Computed values

hybrid DFT (HSE06) predicts that RbTl₃I₄ (space group Cmmm) has a calculated widest gap near the Fermi level of 2.845 eV and a calculated gap between filled and empty levels of 2.845 eV. rev-vdW-DF2 gives Y replacing Ca (Y(Ca)) (8-fold site) in Ca₂Ir₂GaSi (space group P4mm) (1 in 8) a density of states within about 0.4 eV of the Fermi level of 0.437 states/eV per atom.